Calculated properties

formula & symmetry & system & functional & remark & result \\
\hline
RhSi & Pnma & free-standing 0.94 nm diameter [100] nanowire, 28 atoms per repeat, as Rh14Si14 & DFT (r2SCAN) & partly reconstructed from the ideal cut & mean change in bond length after relaxation, relative to the as-cut structure -1.2 %; maximum wire width measured from nucleus to nucleus 7.9 Å \\
Pt & Fm-3m, #225 & step along [011] on the (100) surface, obtained from the unreconstructed stepped (5 -1 1) surface with single-layer steps and 6.9 Å terraces & DFT (PBEsol) & the same calculation in r2SCAN+rVV10 missed its lab check; not converged with the slab's thickness or the k-mesh & ledge formation energy per edge repeat unit 54 meV; ledge energy per unit length 19.5 meV/Å \\
bare (0001)-oriented cobalt surface & - & surface Co atom (bonded to 9 Co, and to C and N of the adsorbate; 0.1 Å below the adsorbate-free surface's top heavy atom) beside intact adsorbed benzotriazole, adsorbed at an areal density of 1.19/nm² & RPBE ΔSCF on r²SCAN+rVV10 geometries & its lab check passed, but had no case like this; its calibration, in a metal, may not carry over; about the mean of a spin-split line & Co 2p3/2 BE (vs. EF, one-point calibration to experiment) 778.06 eV \\
F-43m InAs containing 5.6×10²⁰ cm⁻³ of Sn_As defects (3.12% of As sites) & - & without spin-orbit coupling, r2SCAN+rVV10 cell size and shape kept as before doping, periodically spaced neutral dopants & DFT (r2SCAN) & the same calculation in HSE06 missed its lab check; the mass is rough, as the band is strongly mixed & optical effective mass of the valence-band holes 0.469 m_0; unscreened plasma frequency 1.28 eV \\